Calculated properties

Crystal & Case & Method & Remark & Result \\
\hline
glassy HfSiO$_{4}$ & reaction Hf-O + NH3 → Hf-NH2 + H-O of one molecule with one Hf-O bond, attack at the Hf of one HfO7 unit, 2.16 Å bond taken as typical, leaving O shared by 3 Hf at 90° and 147° to this bond & r2SCAN on r2SCAN+rVV10 geometries & the same calculation in r2SCAN+rVV10 missed its lab check on reaction energies; a learned potential made the glass; other bonds change too; the search is unsure in glasses with a metal; the attacked bond doesn't fully break & Δ$_{r}$E relative to the infinitely separated molecule and glass, negative if exoergic 0.80 eV \\
reaction of adsorbed TiH(CH$_{3}$)Cl$_{2}$ with adsorbed H to give adsorbed Ti(CH$_{3}$)Cl$_{2}$ and adsorbed H$_{2}$ on Al-terminated γ-TiAl(110) & - & rev-vdW-DF2 & this method puts whole depositions too far uphill & reaction energy E$_{rxn}$, non-interacting separate adsorbates 1.09 eV \\
cyclo[CCH$_{2}$CH$_{2}$CH(O)CHCH$_{2}$CH$_{2}$CH]* + O* → cyclo[CCH(O)CH$_{2}$CH$_{2}$CCHCH$_{2}$CH$_{2}$]* + OH* on Rh(111) & - & r2SCAN+rVV10//rev-vdW-DF2 & not checked against measurements; the slab's lower magnetic state isn't used & reaction energy E$_{rxn}$, non-interacting separate adsorbates -0.17 eV \\
the reaction Si2H6* + Cl* → SiH3SiH2* + HCl* on Si-terminated tetragonal MoSi2(112) & - & rev-vdW-DF2 & not checked against measurements & reaction energy E$_{rxn}$, non-interacting separate adsorbates 0.60 eV \\
reaction dmpd* → CH3C(CH2)CC(CH2)CH3* + H* on Ru(10-11) & dmpd: 2,4-dimethylpentadienyl & r2SCAN+rVV10//rev-vdW-DF2 & not checked against measurements & reaction energy E$_{rxn}$, non-interacting separate adsorbates -0.45 eV \\
OH-covered a-SiO$_{2}$ with 4.1 OH nm⁻² & reaction O-H* + O-AlCl2* → (O)2AlCl* + HCl (later ligand exchange; following O-H* + AlCl3 → O-AlCl2* + HCl; the grafted Al is bonded to one O and one OH of the surface), 1.45 nm² supercell & HSE06-D3(BJ)//r2SCAN+rVV10 & not checked against measurements; one patch of a glass that a learned potential made & reaction energy to separated products at the most favorable site found 1.52 eV \\
the reaction SiCl3OCH(CH3)2* → CH3CH(CH3)O* + SiCl3* on Si-terminated C54-TiSi2(111) & - & optB88-vdW//rev-vdW-DF2 & not checked against measurements & reaction energy E$_{rxn}$, non-interacting separate adsorbates -0.31 eV \\
splitting of branched (star) C4* into C* and CCC* on Mo$_{3}$Si(110) terminated by Si atoms & star-C4: three bare carbon atoms around a fourth & r2SCAN+rVV10//rev-vdW-DF2 & not checked against measurements; the surface itself rearranges & reaction energy E$_{rxn}$, non-interacting separate adsorbates -0.57 eV \\
surface reaction HCOOH_ads → CHOH_ads + O_ads on single-crystal Ir(111) & - & optB88-vdW//rev-vdW-DF2 & not checked against measurements & reaction energy E$_{rxn}$, non-interacting separate adsorbates 0.16 eV \\
Hf(HI)(NH)* formation from Hf(NH$_{2}$)I* on Hf/N-terminated HfN(100) & - & rev-vdW-DF2 & this method puts whole depositions too far uphill; the program warned about an electronic state & reaction energy E$_{rxn}$, non-interacting separate adsorbates 2.40 eV \\
the reaction AlH(Me-amd)* → Al(Me-amd)* + H* on Al-terminated RuAl(100) & Me-amd: N,N'-dimethylacetamidinate & optB88-vdW//rev-vdW-DF2 & this method puts whole depositions too far uphill & reaction energy E$_{rxn}$, non-interacting separate adsorbates 0.29 eV \\
otherwise hydrogen-covered silicon (001)-(2×1) surface with SB steps in the rebonded configuration & reaction C2H2(g) → C2H2* (addition to dangling bonds; one C atom bonds to each site) at the two atoms of the upper terrace's last dimer (bare Si and bare Si), 4.73 nm² supercell & rev-vdW-DF2//r2SCAN+rVV10 & not checked against measurements & energy of the product relative to the separated reactants -2.88 eV \\